Computed values

With r2SCAN, we obtain for Y5PtCu2 (space group I4/mcm) a net magnetization of 0.2 μB/atom.
With r²SCAN+U+rVV10, we obtain for MnV5I12 (space group C2/m) a net magnetization of 1.1 μB/atom.
Calculations on Sc3PaS6 (space group P21/m) with r2SCAN yield a net magnetization of 0.1 μB/atom.
Calculations on Ba2FePtO6 (space group R-3m) with r²SCAN+U yield a net magnetization of 0.1 μB/atom.
With r2SCAN, we obtain for RhPt5Zn4 (space group P4/mmm) a net magnetization of 0.2 μB/atom.
Calculations on Pu(BH4)3 (space group Fm-3c) with r2SCAN yield a net magnetization of 0.0 μB/atom.
Calculations on filled skutterudite SrFe4P12 with r2SCAN yield a net magnetization of 0.1 μB/atom.
Calculations on ludwigite-type MgFe2O2(BO3) with r²SCAN+U yield a net magnetization of 0.0 μB/atom.
With r2SCAN, we obtain for Fe2Rh5Ge (space group Pbam) a net magnetization of 1.2 μB/atom.
Calculations on V4Cr3Ga (space group P4/mmm) with r2SCAN yield a net magnetization of 0.0 μB/atom.
With r²SCAN+U, we obtain for CoRuF5 (space group C2/c) a net magnetization of 0.0 μB/atom.
With r2SCAN, we obtain for Fe2Al13 (space group P-1) a net magnetization of 0.0 μB/atom.
With r2SCAN, we obtain for Y3MnIr8 (space group R3m) a net magnetization of 0.0 μB/atom.
Calculations on La3SnAs (space group Pnma) with r²SCAN+rVV10 yield a net magnetization of 0.2 μB/atom.
Calculations on Na4Mn3TiS8 (space group R-3m) with r2SCAN yield a net magnetization of 0.2 μB/atom.
Calculations on RbK2PbF8 (space group P2/m) with r2SCAN yield a net magnetization of 0.0 μB/atom.
With r²SCAN+rVV10, we obtain for NiCoSe4 (space group C2/m) a net magnetization of 0.0 μB/atom.
With r2SCAN, we obtain for PuFeAl (space group C2/m) a net magnetization of 1.2 μB/atom.
With r²SCAN+U, we obtain for RbK2VF6 (space group P21/c) a net magnetization of 0.2 μB/atom.
With r2SCAN, we obtain for NbFeIrAl (space group F-43m) a net magnetization of 0.0 μB/atom.
With r²SCAN+U+rVV10, we obtain for Cs2RbNiBr6 (space group P-3m1) a net magnetization of 0.1 μB/atom.
With r²SCAN+rVV10, we obtain for Cs2(O2)Br (space group C2/m) a net magnetization of 0.0 μB/atom.
With r2SCAN, we obtain for Ba2Rh3O8 (space group C2/m) a net magnetization of 0.0 μB/atom.
Calculations on Ti6GeTe2 (space group P-62m) with r2SCAN yield a net magnetization of 0.3 μB/atom.
Calculations on K4ReO4 (space group C2/m) with r2SCAN yield a net magnetization of 0.0 μB/atom.
Calculations on Rb3UTe4 (space group P2/c) with r²SCAN+rVV10 yield a net magnetization of 0.0 μB/atom.
Calculations on KFeCl2F (space group P4/mmm) with r²SCAN+U yield a net magnetization of 0.0 μB/atom.
Calculations on Ac2VN3 (space group C2/c) with r2SCAN yield a net magnetization of 0.1 μB/atom.
Calculations on La3GaO (space group C2/m) with r²SCAN+rVV10 yield a net magnetization of 0.0 μB/atom.
Calculations on Na3CaPu2S6 (space group C2/m) with r2SCAN yield a net magnetization of 0.8 μB/atom.
Calculations on Na3LiU3S8 (space group R-3m) with r2SCAN yield a net magnetization of 0.4 μB/atom.
Calculations on La3InGa3 (space group C2/m) with r2SCAN yield a net magnetization of 0.2 μB/atom.